Simulation summary

| Formula | Space group | Functional | Formation energy per atom [eV per atom] |
|---|---|---|---|
| GaInSb2 | P3m1 | DFT (r2SCAN) | -0.21 |